Calculated properties

We ran r²SCAN on a (106)-oriented surface of tetragonal Be4GeS6 (space group No. 122) (remark: may be polar) and found that its specific surface energy is 0.77 J m-2.

We ran r²SCAN on rhombohedral Co3Al3Si (space group No. 166) and found that its density is 5.46 g/cm3, its E_hull (compound itself excluded from the hull) is 89 meV atom⁻¹ and its density of states at the Fermi level is 0.36 per eV per atom.

When orthorhombic Ba3Sr2(BO3)3Br (space group No. 20) is calculated with r²SCAN+rVV10, the density is 4.80 g/cm3 and the cohesive energy (E_coh) is 6.22 eV atom⁻¹.

We ran HSE06 on hexagonal RbLiO (space group No. 194) and found that its E_form is -1.25 eV atom⁻¹.

We ran r²SCAN on triclinic W5TcAs12 (space group No. 1) and found that its density is 10.43 g/cm3, its E_hull (compound itself excluded from the hull) is 35 meV atom⁻¹, its cohesive energy (E_coh) is 4.56 eV atom⁻¹ and its density of states at the Fermi level is 0.36 per eV per atom.

When a (010)-oriented surface of triclinic Ni3Mo4O15 (space group No. 2) is calculated with HSE06, as a correction to r²SCAN+U+rVV10, the ionization energy (HSE06) is 10.19 eV and the HSE06 electron affinity is 6.81 eV.

When tetragonal FeCo3Ga4 (space group No. 123) is calculated with r²SCAN, the E_form is -0.14 eV atom⁻¹.

When orthorhombic potassium cadmium fluoride (space group No. 62) (start: r²SCAN) is calculated with GW (G0W0@r²SCAN), the calculated energy band gap is 7.89 eV.

When rhombohedral NaSmS2 (space group No. 166) is calculated with r²SCAN+rVV10, the bulk modulus K is 49 GPa.

We ran r²SCAN on the (10-13) surface of LiIrAsP (space group P63mc) and found that its specific surface energy is 0.98 J m-2.

We ran r²SCAN on rhombohedral Mg4PoSe3 (space group No. 166) and found that its bulk modulus K is 59 GPa.

We ran r²SCAN+rVV10 on Ti5Sn2B8 (space group P-3m1) and found that its E_form is -0.91 eV atom⁻¹.

We ran r²SCANh on tetragonal CuCd2ZnS4 (space group No. 121) and found that its mean atomic volume is 21.8 Å3/atom.

We ran r²SCAN on L21 Pd2TiIn and found that its net magnetic moment μ is 0.00 Bohr magnetons per atom.

We ran r²SCAN+rVV10 on orthorhombic OsIr2 (space group No. 71) and found that its bulk modulus K is 409 GPa.

We ran r²SCAN on a (101)-oriented surface of tetragonal LaIr2Ge2 (space group No. 129) and found that its specific surface energy is 1.41 J m-2.